Q: What does ωB97X-D3(BJ) give for the exchange reaction NiCl2(g) + Zn(C2H5)2(g) → Ni(C2H5)Cl(g) + Zn(C2H5)Cl(g)?
A: The Ni-C distance (new bond in the first product) is 1.84 Å, the Ni-C Mayer bond order (new bond in the first product) is 1.03, the Hirshfeld charge on the Ni in the first product is 0.14 e, the Zn-Cl distance (new bond in the second product) is 2.11 Å, the Zn-Cl Mayer bond order (new bond in the second product) is 1.02 and the Hirshfeld charge on the Zn in the second product is 0.50 e.

Q: What does ωB97X-D3(BJ) give for the reactant complex of the gas-phase ligand exchange Ni(CH2CHCH2)Cp + Al(C2H5)3 → Ni(C2H5)Cp + Al(CH2CHCH2)(C2H5)2 (singlet)?
A: The Ni-C distance (bond that the reaction breaks) is 1.96 Å, the Ni-C Mayer bond order (bond that the reaction breaks) is 2.04, the Al-C distance (bond that the reaction breaks) is 1.98 Å, the Al-C Mayer bond order (bond that the reaction breaks) is 1.03, the Ni-C distance (bond that the reaction forms) is 3.64 Å and the Ni-C Mayer bond order (bond that the reaction forms) is 0.00.

Task: estimate the ωB97X-D3(BJ) result for the gas-phase protolysis Ni(EtCp)2 + HI → Ni(EtCp)I + EtCpH (EtCpH: 1-ethylcyclopentadiene).
Answer: Ni-C distance (reacting bond in the first reactant) 2.18 Å, Ni-C Mayer bond order (reacting bond in the first reactant) 1.85, Hirshfeld charge on the Ni in the first reactant 0.22 e, H-I distance (reacting bond in the second reactant) 1.61 Å and H-I Mayer bond order (reacting bond in the second reactant) 0.99

Task: estimate the ωB97X-D3(BJ) result for the transition state of the gas-phase ligand exchange Ni(CH2CHCH2)Cp + SiF4 → NiCpF + SiF3CH2CHCH2 (singlet path, step 1 of 2) (remark: spin-contaminated).
Answer: Ni-C distance (bond that the reaction breaks) 2.01 Å, Ni-C Mayer bond order (bond that the reaction breaks) 1.42, Si-F distance (bond that the reaction breaks) 1.70 Å, Si-F Mayer bond order (bond that the reaction breaks) 0.84, Ni-F distance (bond that the reaction forms) 2.26 Å and Ni-F Mayer bond order (bond that the reaction forms) 0.17